cubic RbPbI3 (Pm-3m) / PET-MAD-S 1.6 (machine-learned potential) / softest optical mode frequency at q = 0 (negative if unstable): -33.10 cm-1
B31 NiSi, ε = +2.4% along [001], all other strain components zero / CHGNet 0.3.0 (machine-learned potential) (remark: doubtful: it relaxed to a cell whose proportions differ from the given one's by over 8%) / softest optical mode frequency at q = 0 (negative if unstable): 96.57 cm-1
cubic S2Ti, (001) biaxial strain, ε∥ = +2.25%, ε⊥ = 0 / PET-OMAD-S+D3(BJ) (machine-learned potential) / softest optical mode frequency at q = 0 (negative if unstable): 107.0 cm-1
delta-NTi, (001) plane strained biaxially by +1.5% / GFN1-xTB (tight binding) / softest optical mode frequency at q = 0 (negative if unstable): 251.6 cm-1
Al6P5N (P31m), +2.4% biaxial strain in the (0001) plane / DFT (PBEsol) / softest optical mode frequency at q = 0 (negative if unstable): 112.4 cm-1 / one-third of the trace of the high-frequency dielectric tensor: 8.573 / n∞ (orientational average): 2.928
MoW2 (Fmmm, #69) / EAM (force field) / softest optical mode frequency at q = 0 (negative if unstable): 115.8 cm-1
FeNiB (Ima2) / PET-OMat-S (machine-learned potential) / softest optical mode frequency at q = 0 (negative if unstable): 88.08 cm-1
Al2GaInN4 (I-4, #82), +2.4% axial strain in the [100] direction / DFT-LDA / softest optical mode frequency at q = 0 (negative if unstable): 179.8 cm-1 / one-third of the trace of the high-frequency dielectric tensor: 5.545 / n∞ (orientational average): 2.355
LiO6Pb2Re (Fm-3m, #225) / DFT (PBE) / softest optical mode frequency at q = 0 (negative if unstable): -138.7 cm-1
wurtzite InSb (P63mc), +1% biaxial strain in the (11-20) plane, other dimensions held / DFT (PBE) / softest optical mode frequency at q = 0 (negative if unstable): 30.97 cm-1
Al4As5Ga (R3m, #160) / GFN1-xTB (tight binding) / softest optical mode frequency at q = 0 (negative if unstable): 36.34 cm-1
Al3Ga2InN6 (P3m1, #156), (10-10) biaxial strain, ε∥ = -2.4%, ε⊥ = 0 / DFT (PBE) / softest optical mode frequency at q = 0 (negative if unstable): 64.23 cm-1 / one-third of the trace of the high-frequency dielectric tensor: 5.402 / n∞ (orientational average): 2.324
Ag5CuSn2 (Pm, #6) / PET-MAD-S 1.6 (machine-learned potential) / softest optical mode frequency at q = 0 (negative if unstable): 61.06 cm-1
AlN2Sc (P3m1, #156), external pressure of 15 GPa / r2SCAN meta-GGA / softest optical mode frequency at q = 0 (negative if unstable): 119.1 cm-1 / one-third of the trace of the high-frequency dielectric tensor: 5.606 / n∞ (orientational average): 2.368 / birefringence n∥ − n⊥ relative to the optic axis: 0.101
PtSiW (Pnma, #62) / PET-OMat-S (machine-learned potential) / softest optical mode frequency at q = 0 (negative if unstable): 57.74 cm-1
NbP (I41md), -3% biaxial strain in the (110) plane / PET-OMat-S (machine-learned potential) / softest optical mode frequency at q = 0 (negative if unstable): 182.6 cm-1
PtS2Se2Zr (P-3m1, #164) / PBE+D3(BJ) / softest optical mode frequency at q = 0 (negative if unstable): 22.68 cm-1
Sr2FeSO6 (Fm-3m) / PET-OMat-S (machine-learned potential) / softest optical mode frequency at q = 0 (negative if unstable): 59.16 cm-1
GeSi (Pmna, #53), [100]–[010] shear strain: +1.5% / Tersoff (force field) / softest optical mode frequency at q = 0 (negative if unstable): 118.7 cm-1
MgGeP2 (Pna21) / DFT (PBE) / softest optical mode frequency at q = 0 (negative if unstable): 76.60 cm-1 / one-third of the trace of the high-frequency dielectric tensor: 9.399 / n∞ (orientational average): 3.066
Zr2CN (P4/mmm), +1.5% uniaxial strain along [001] / MACE-MPA-0 (machine-learned potential) / softest optical mode frequency at q = 0 (negative if unstable): 173.2 cm-1
B2 RuAl (Pm-3m), +2% uniaxial strain along [111], other dimensions held / DFT (PBE) / softest optical mode frequency at q = 0 (negative if unstable): 280.2 cm-1
LiMg (P-6m2, #187), (10-10) plane strained biaxially by +0.75% / DFT (PBE) / softest optical mode frequency at q = 0 (negative if unstable): 139.0 cm-1
CdHgSSe (P3m1, #156) / DFT (PBE) / softest optical mode frequency at q = 0 (negative if unstable): 26.60 cm-1
Pb4S2SeTe (P3m1, #156) / PET-OMat-S (machine-learned potential) / softest optical mode frequency at q = 0 (negative if unstable): 22.46 cm-1
Ge2Bi2Te5 (Cm) / SevenNet-0 (machine-learned potential) / softest optical mode frequency at q = 0 (negative if unstable): -63.49 cm-1
CdHgSe2 (P-4m2, #115), (001) plane strained biaxially by -0.5% / DFT (PBEsol) / softest optical mode frequency at q = 0 (negative if unstable): 25.24 cm-1
MoN2W (P63/mmc, #194) / PET-OMat-S (machine-learned potential) / softest optical mode frequency at q = 0 (negative if unstable): 76.29 cm-1
Ni3Cu3Al2 (R-3m) / PET-OMat-S (machine-learned potential) / softest optical mode frequency at q = 0 (negative if unstable): 98.23 cm-1
CaGa2 (P63/mmc, #194), (0001) plane strained biaxially by +2% / r2SCAN meta-GGA / softest optical mode frequency at q = 0 (negative if unstable): 108.7 cm-1
NbP3Ta2 (P-3m1, #164) / DFT (PBEsol) / softest optical mode frequency at q = 0 (negative if unstable): 49.52 cm-1
Al2InN3 (P3m1, #156) / DFT (PBE) / softest optical mode frequency at q = 0 (negative if unstable): 107.5 cm-1